compound  symmetry  functional  F_vib(50 K) [meV/atom]  F_vib(100 K) [meV/atom]  F_vib(200 K) [meV/atom]  F_vib(298 K) [meV/atom]  F_vib(600 K) [meV/atom]  F_vib(1000 K) [meV/atom]
C8H10MnN12  P-1, No. 2  r²SCAN+rVV10  191  190  184  173  120  11
Ag6F12Rh  R-3, No. 148  r2SCAN  36  32  12  -17  -150  -384
CoF6Pt  R-3, No. 148  r²SCAN+U  56  54  43  23  -75  -262
ordered Hf0.5Ti0.5S2  P2/m, No. 10  r²SCAN+rVV10  41  38  23  -2  -118  -331
HgO2Sr  R-3m, No. 166  r2SCAN  45  41  22  -6  -130  -353
wurtzite-stannite Ag2GeS4Zn  -  r2SCAN  34  29  8  -23  -161  -402
GaInS4Zn  I-4, No. 82  r2SCAN  39  36  19  -7  -130  -351
Li6Nb2O11Sr3  Pmma, No. 51  r2SCAN  66  64  56  41  -43  -210